DFT results

Calculations on Cr$_3$GaZn$_2$Se$_8$ (R$\bar{3}$m) with DFT-r2SCAN yield a Zn 3d orbital occupancy per atom of 10, an occupied Zn 3d band center relative to the valence band maximum of -6.87 eV, a Ga 4s orbital occupancy per atom of 1.0, an occupied Ga 4s band center relative to the valence band maximum of -6.98 eV, a Ga 4p orbital occupancy per atom of 1.8 and a Cr 3d orbital occupancy per atom of 4.7.
Calculations on Tm(SO4)(OH) (P21/c) with DFT-r2SCAN (remark: 4f levels left out) yield an E$_{hull}$ of 0.0 meV atom⁻¹ and a mass per unit volume of 5.50 g/cm3.
With DFT-r2SCAN, we obtain for TmCuS2 (Pnma) a minimum copper–sulfur bond distance d$_{min}$ of 2.29 Å and a minimum thulium–sulfur bond distance d$_{min}$ of 2.62 Å.
Calculations on MnTl$_2$NaBr$_6$ (P$\bar{1}$) with r²SCAN+U+rVV10 yield an average volume per atom of 30 Å³/atom.
Calculations on Ca2Rh5AgSi2 (P4/mbm) with DFT-r2SCAN yield an average QTAIM atomic volume of Ca of 12.2 Å3, an average QTAIM atomic volume of Rh of 20.2 Å3, an average QTAIM atomic volume of Ag of 18.2 Å3 and an average QTAIM atomic volume of Si of 10.1 Å3.
With DFT-r2SCAN, we obtain for ordered Mg$_{0.5}$Cd$_{0.5}$GeP$_2$ (I$\bar{4}$) a B/G ratio of 1.96, a longitudinal sound velocity of 5.68 km/s, a transverse sound velocity of 3.13 km/s, a mean sound speed of 3.48 km/s, a Debye temperature of 369 K and a glass limit of κ$_{lat}$ of 0.84 W m-1 K-1.
Calculations on NpFrTe$_2$ (P6$_3$/mmc) with r²SCAN+rVV10 yield an absolute difference between majority- and minority-spin VBM energies of 1.13 eV and a spin splitting between the conduction band edges of 0.42 eV.
Calculations on ScP$_2$O$_7$ (P2$_1$) with r²SCAN shifted to the HSE06 gap yield a computed excess of the optical onset over the energy gap of 0.18 eV, a lowest photon energy with direct absorption coefficient α$_{dir}$ ≥ 10 μm⁻¹ of 0.61 eV and a photovoltaic efficiency limit of a 0.5 μm film from direct optical transitions of 7.2 %.
With DFT-r2SCAN, we obtain for AlMnSi (I4mm) a band gap pressure coefficient of 3.1 meV/GPa, a computed volumetric deformation potential of the energy gap of -0.58 eV, a computed volume deformation potential of the minimum direct band gap of -1.37 eV and a bulk modulus of 188 GPa.
With DFT-r2SCAN, we obtain for ZnIrRhGe (F$\bar{4}$3m) a small-sphere absorption in water over the 400–700 nm range of 14 μm²/μm³ and a small-sphere absorption in water over the 700–1350 nm range of 6.2 μm²/μm³.
Calculations on RhCaF$_5$ (C2/c) with DFT-r2SCAN yield a Rh 4d orbital occupancy per atom of 7.0, an occupied Rh 4d band center relative to the valence band maximum of -2.09 eV, a F 2p orbital occupancy per atom of 5.6 and an occupied F 2p band center relative to the valence band maximum of -4.40 eV.
With DFT-r2SCAN, we obtain for V$_4$CNS$_2$ (P$\bar{3}$m1) a V 3d PDOS at E$_F$ (states/eV/V atom) of 1.68, a C 2p PDOS at E$_F$ (states/eV/C atom) of 0.066, a N 2p PDOS at E$_F$ (states/eV/N atom) of 0.27 and a S 3p PDOS at E$_F$ (states/eV/S atom) of 0.17.
Calculations on ordered PtGa$_{0.75}$Al$_{0.25}$ (R3) with DFT-r2SCAN yield an imaginary part of the dielectric constant due to interband transitions at 0.5 eV of 9.4, an imaginary part of the dielectric constant due to interband transitions at 0.75 eV of 6.2, an imaginary part of the dielectric constant due to interband transitions at 1 eV of 33, an imaginary part of the dielectric constant due to interband transitions at 1.25 eV of 43, an imaginary part of the dielectric constant due to interband transitions at 1.5 eV of 33 and an imaginary part of the dielectric constant due to interband transitions at 2 eV of 18.
With r²SCAN+rVV10, we obtain for PuPbAgSe$_3$ (P2$_1$/m) a Pu 5f orbital occupancy per atom of 5.3, an occupied Pu 5f band center relative to the valence band maximum of -0.87 eV, a Se 4p orbital occupancy per atom of 4.5 and an occupied Se 4p band center relative to the valence band maximum of -2.80 eV.
With r²SCAN+rVV10, we obtain for C10H20O4 (P-1) an average QTAIM atomic volume of C of 7.4 Å3, an average QTAIM atomic volume of H of 6.3 Å3 and an average QTAIM atomic volume of O of 14.1 Å3.
Calculations on Ag$_2$Ba$_2$Br (R$\bar{3}$m) with r²SCAN+rVV10 yield a Ba 5p orbital occupancy per atom of 6.0, a mean energy of the filled barium 5p states measured from the Fermi level of -14.75 eV, an Ag 4d orbital occupancy per atom of 9.9, a mean energy of the filled silver 4d states measured from the Fermi level of -5.10 eV, a Br 4p orbital occupancy per atom of 5.8 and a mean energy of the filled bromine 4p states measured from the Fermi level of -5.75 eV.
With r²SCAN+U, we obtain for PdNiBeO$_4$ (Imma) a minimum beryllium–oxygen bond distance d$_{min}$ of 1.63 Å, a minimum palladium–oxygen bond distance d$_{min}$ of 2.01 Å and a minimum nickel–oxygen bond distance d$_{min}$ of 2.04 Å.
With DFT-r2SCAN, we obtain for LaMgZnGe2 (I-4m2) a shortest Ge–Ge distance of 2.60 Å, a minimum magnesium–germanium bond distance d$_{min}$ of 2.66 Å, a minimum zinc–germanium bond distance d$_{min}$ of 2.66 Å and a minimum lanthanum–germanium bond distance d$_{min}$ of 3.28 Å.
With DFT-r2SCAN, we obtain for Ru$_2$SrC$_2$ (Fddd) a Drude plasma frequency of 2.60 eV, a root-mean-square Fermi velocity of 4.58 ×10⁵ m/s, a product of resistivity and mean free path of 34.6 ×10⁻¹⁶ Ω m², a ħω_p,min of 1.98 eV, a maximum plasma frequency of 3.18 eV and a resistivity–mean free path product along the best axis of 23.3 ×10⁻¹⁶ Ω m².
Calculations on ZrMn$_2$Se$_4$ (P4$_1$22) with DFT-r2SCAN yield an average QTAIM atomic volume of Mn of 14.0 Å3, an average QTAIM atomic volume of Zr of 13.6 Å3 and an average QTAIM atomic volume of Se of 32.0 Å3.
Calculations on Fe$_2$Si$_3$ (Pbcn) with r²SCAN + SOC yield a VB spin splitting of 0.00 meV, a valence-band spin-splitting constant of 0.00 eV Å, a conduction band spin-splitting energy of 0.00 meV and a spin-splitting strength α in the conduction band of 0.00 eV Å.
Calculations on Ga$_4$Ir$_5$Mo (P4/mmm) with DFT-r2SCAN yield a Mo 4d PDOS at E$_F$ (states/eV/Mo atom) of 0.71, an Ir 5d PDOS at E$_F$ (states/eV/Ir atom) of 0.36, a Ga 4s PDOS at E$_F$ (states/eV/Ga atom) of 0.042 and a Ga 4p PDOS at E$_F$ (states/eV/Ga atom) of 0.096.
With DFT-r2SCAN, we obtain for RuAuF$_6$ (R$\bar{3}$) an E$_{hull}$ of 46 meV atom⁻¹, an E$_{coh}$ of 3.48 eV atom⁻¹, a mass per unit volume of 5.89 g/cm3 and a ΔE$_f$ with SOC of -1.592 eV atom⁻¹.
Calculations on RbK3Te2 (P-4m2) with r²SCAN+rVV10 yield an E$_f$ of -1.2 eV atom⁻¹.